First-principles data

Task: estimate the r²SCAN+rVV10 result for CsKEu₂I₆ (cesium potassium europium iodide) in Amm2.
Answer: average Bader volume of Cs 43.5 Å^3, average Bader volume of K 25.8 Å^3, average Bader volume of Eu 21.8 Å^3 and average Bader volume of I 57.0 Å^3

Task: estimate the r²SCAN+rVV10 result for Rb₄YNp₃S₈ (rubidium yttrium neptunium sulfide) in R-3m.
Answer: average Bader volume of Rb 27.6 Å^3, average Bader volume of Y 14.9 Å^3, average Bader volume of Np 21.4 Å^3 and average Bader volume of S 32.7 Å^3

Q: What does r2SCAN give for NaTlSO4 in P31c?
A: The average Bader volume of Na is 9.1 Å^3, the average Bader volume of Tl is 32.0 Å^3, the average Bader volume of S is 3.6 Å^3 and the average Bader volume of O is 17.8 Å^3.

Task: estimate the r2SCAN result for BMnSi in P2₁/m.
Answer: average Bader volume of Mn 9.8 Å^3, average Bader volume of Si 11.3 Å^3 and average Bader volume of B 8.3 Å^3

Task: estimate the r²SCAN+rVV10 result for Tl₂BaTe₂ (thallium barium telluride) in R-3m.
Answer: average Bader volume of Tl 32.0 Å^3, average Bader volume of Ba 29.5 Å^3 and average Bader volume of Te 48.7 Å^3

Q: What does r²SCAN+U+rVV10 give for Rb3CaMn2Br9 in P-3m1?
A: The average Bader volume of Rb is 30.8 Å^3, the average Bader volume of Ca is 13.0 Å^3, the average Bader volume of Mn is 11.9 Å^3 and the average Bader volume of Br is 38.8 Å^3.

Q: What does r²SCAN+rVV10 give for La3AsP2 in I4/mmm?
A: The average Bader volume of La is 22.6 Å^3, the average Bader volume of As is 34.8 Å^3 and the average Bader volume of P is 33.6 Å^3.

Q: What does r2SCAN give for the Mn-Pt-In compound Mn₃Pt₁₂In in P4/mmm?
A: The average Bader volume of Mn is 9.6 Å^3, the average Bader volume of Pt is 16.9 Å^3 and the average Bader volume of In is 12.6 Å^3.

Q: What does r2SCAN give for MgPd6Cu in P4/mmm?
A: The average Bader volume of Mg is 5.3 Å^3, the average Bader volume of Pd is 16.8 Å^3 and the average Bader volume of Cu is 11.2 Å^3.

Task: estimate the r2SCAN result for the Y-Co-Pd compound Y₄Co₂Pd in Cm.
Answer: average Bader volume of Y 19.4 Å^3, average Bader volume of Co 27.6 Å^3 and average Bader volume of Pd 32.2 Å^3

Task: estimate the r²SCAN+rVV10 result for La₆S₂SbSe₃ in C2/m.
Answer: average Bader volume of La 23.5 Å^3, average Bader volume of Sb 39.7 Å^3, average Bader volume of Se 33.3 Å^3 and average Bader volume of S 29.3 Å^3

Task: estimate the r2SCAN result for the Y-Mg-Al compound Y₃MgAl₂ in P4/mmm.
Answer: average Bader volume of Y 19.3 Å^3, average Bader volume of Mg 25.4 Å^3 and average Bader volume of Al 32.4 Å^3

Task: estimate the r2SCAN result for the Ti-Cu-Zn compound TiCu₃Zn₄ in P4/mmm.
Answer: average Bader volume of Ti 10.8 Å^3, average Bader volume of Cu 13.5 Å^3 and average Bader volume of Zn 13.7 Å^3

Q: What does r²SCAN+rVV10 give for AgAs15 in P-1?
A: The average Bader volume of Ag is 23.7 Å^3 and the average Bader volume of As is 24.2 Å^3.

Task: estimate the r2SCAN result for As₃C₃Nb₂Zr₄ in C2/c.
Answer: average Bader volume of Zr 12.7 Å^3, average Bader volume of Nb 13.3 Å^3, average Bader volume of C 14.3 Å^3 and average Bader volume of As 22.7 Å^3

Q: What does r²SCAN+U give for KSrMoF6 in P-31c?
A: The average Bader volume of K is 20.3 Å^3, the average Bader volume of Sr is 18.3 Å^3, the average Bader volume of Mo is 13.3 Å^3 and the average Bader volume of F is 17.9 Å^3.

Task: estimate the r2SCAN result for LaPdP (lanthanum palladium phosphide) in P6₃/mmc.
Answer: average Bader volume of La 20.8 Å^3, average Bader volume of Pd 20.6 Å^3 and average Bader volume of P 22.0 Å^3

Task: estimate the r²SCAN+U result for O₈P₂TlU in P-3m1.
Answer: average Bader volume of Tl 32.3 Å^3, average Bader volume of U 15.5 Å^3, average Bader volume of P 3.0 Å^3 and average Bader volume of O 17.7 Å^3

Task: estimate the r2SCAN result for the Hf-Pd-Al compound HfPdAl in P-62c.
Answer: average Bader volume of Hf 14.4 Å^3, average Bader volume of Pd 26.5 Å^3 and average Bader volume of Al 10.9 Å^3

Task: estimate the r2SCAN result for hexagonal B₂V.
Answer: average Bader volume of V 8.0 Å^3 and average Bader volume of B 7.7 Å^3

Q: What does r2SCAN give for the La-Fe-Ga compound La₅Fe₃Ga₂ in I2₁3?
A: The average Bader volume of La is 25.9 Å^3, the average Bader volume of Fe is 22.0 Å^3 and the average Bader volume of Ga is 24.0 Å^3.

Task: estimate the r²SCAN+rVV10 result for K₄P₃ (potassium phosphide) in Cmcm.
Answer: average Bader volume of K 23.1 Å^3 and average Bader volume of P 37.6 Å^3

Q: What does r²SCAN+rVV10 give for ordered RbTe₀.₅Se₀.₅ in Pnma?
A: The average Bader volume of Rb is 29.7 Å^3, the average Bader volume of Te is 51.1 Å^3 and the average Bader volume of Se is 38.6 Å^3.

Q: What does r²SCAN+rVV10 give for 1T-PtSe2 in P-3m1?
A: The average Bader volume of Pt is 17.9 Å^3 and the average Bader volume of Se is 22.8 Å^3.

Q: What does r2SCAN give for Y₂S₃ (yttrium sulfide) in Pnma?
A: The average Bader volume of Y is 14.3 Å^3 and the average Bader volume of S is 26.5 Å^3.

Task: estimate the r2SCAN result for the Au-Zn-Sn compound Au₂ZnSn₂ in P2₁/m.
Answer: average Bader volume of Au 23.3 Å^3, average Bader volume of Zn 13.9 Å^3 and average Bader volume of Sn 22.3 Å^3

Q: What does r2SCAN give for the Sr-Ni-Ir-Ga compound SrNiIr₂Ga₄ in R-3m?
A: The average Bader volume of Sr is 20.0 Å^3, the average Bader volume of Ni is 11.4 Å^3, the average Bader volume of Ir is 23.6 Å^3 and the average Bader volume of Ga is 15.3 Å^3.

Task: estimate the r2SCAN result for the Zn-In compound Zn₂In in Fd-3m.
Answer: average Bader volume of Zn 16.0 Å^3 and average Bader volume of In 22.2 Å^3

Task: estimate the r2SCAN result for VWRu2 in P4/mmm.
Answer: average Bader volume of V 8.6 Å^3, average Bader volume of W 15.1 Å^3 and average Bader volume of Ru 16.3 Å^3

Task: estimate the r2SCAN result for the Ba-Mg-Zn compound BaMg₄Zn₉ in I4/mcm.
Answer: average Bader volume of Ba 28.0 Å^3, average Bader volume of Mg 6.8 Å^3 and average Bader volume of Zn 22.4 Å^3

Q: What does r2SCAN give for the Mg-Cu-Ga compound MgCu₄Ga in F-43m?
A: The average Bader volume of Mg is 5.7 Å^3, the average Bader volume of Cu is 14.3 Å^3 and the average Bader volume of Ga is 17.6 Å^3.

Q: What does r²SCAN+rVV10 give for Br₂Mg₂S in R-3m?
A: The average Bader volume of Mg is 5.7 Å^3, the average Bader volume of S is 30.4 Å^3 and the average Bader volume of Br is 35.6 Å^3.